Simulation summary

| Crystal | System | Theory | Remark | Solute-to-nearest-O distance for the Si solute [Å] | Atoms-in-molecules (AIM) charge of the Si solute atom [e] | Voronoi volume V$_V$ of solute Si [Å3] |
|---|---|---|---|---|---|---|
| RhAl(110)/SiO$_2$(0001) coincidence interface (α-quartz, O-terminated), Si on Al site | site of lowest segregation energy, one solute atom per 1.25 nm², near-coincidence match of 10:6 surface cells, in-plane rotation 0°, misfit accommodated by straining SiO$_2$ 0.9% and -1.1% | r2SCAN meta-GGA | an idealized interface, with no sites tried inside the SiO2; the partner has distorted | 1.69 | 1.29 | 12.4 |